Computed values

According to VASP (PBEsol with hybrid band edges), a crystal of ZnTe grown at anion share 0.2 and a temperature of 420 °C, with phosphorus doping of 10^17.4 per cm³ (remark: in holes, at the solubility limit) has a log₁₀ of the upper limit on doping in cm⁻³ of 17.36.